Calculated properties

TaSiC2 [R3m, #160] / r²SCAN / density of states within about 0.4 eV of the Fermi energy 0.317 states/eV per atom